Calculated properties

With r2SCAN molecular dynamics, we obtain for the recoil ejection of H from the surface of α-cristobalite SiO2(101) with 4.9 OCH3 per nm² (PKA: outermost H with 1 H–C bond to the surface, E_PKA = 4.96 eV, direction: outward normal, cell: 1.63 nm², temperature: 0 K, one trajectory) a backward pull on the H atom 1.88 fs into the trajectory of 4.39 eV/Å, a backward pull on the H atom 4.51 fs into the trajectory of 2.35 eV/Å, a backward pull on the H atom 8.66 fs into the trajectory of 0.76 eV/Å, a backward pull on the H atom 14.52 fs into the trajectory of 0.29 eV/Å and a backward pull on the H atom 21.93 fs into the trajectory of 0.10 eV/Å.
Calculations on the recoil ejection of H from the surface of Si(111), with one OH on each top Si atom (PKA: H with 1 H–O bond to the surface, depth from topmost atom: 0.01 Å, E_PKA = 5.394 eV, direction: outward normal, cell: 1.15 nm², temperature: 0 K, one trajectory) with r2SCAN molecular dynamics yield a backward pull on the H atom 1.76 fs into the trajectory of 5.28 eV/Å, a backward pull on the H atom 4.14 fs into the trajectory of 4.68 eV/Å, a backward pull on the H atom 9.08 fs into the trajectory of 0.38 eV/Å and a backward pull on the H atom 16.5 fs into the trajectory of 0.06 eV/Å.
Calculations on the recoil ejection of H from the surface of rearranged a-Si3N4 slab with NH2 and NH species (PKA: outermost H with 1 H–N bond to the surface, E_PKA = 5.724 eV, direction: outward normal, cell: 1.16 nm², temperature: 0 K, one trajectory) with r2SCAN molecular dynamics (remark: a learned potential made the glass) yield a backward pull on the H atom 1.74 fs into the trajectory of 5.45 eV/Å, a backward pull on the H atom 4.16 fs into the trajectory of 4.35 eV/Å, a backward pull on the H atom 8.98 fs into the trajectory of 0.54 eV/Å, a backward pull on the H atom 16.58 fs into the trajectory of 0.00 eV/Å and a backward pull on the H atom 24.5 fs into the trajectory of 0.01 eV/Å.
With r2SCAN molecular dynamics, we obtain for the recoil ejection of H from the surface of initially bare Ru(0001), then modified (added H: 5.3 per nm²) (kick along the outward normal to the H atom, which has 3 H-Ru bonds to the surface and is outermost, 0.76 nm² cell at 0 K, one trajectory after a recoil of 3.034 eV) a backward pull on the H atom 2.3 fs into the trajectory of 1.80 eV/Å, a backward pull on the H atom 5.06 fs into the trajectory of 2.03 eV/Å, a backward pull on the H atom 9.04 fs into the trajectory of 0.99 eV/Å and a backward pull on the H atom 14.02 fs into the trajectory of 0.42 eV/Å.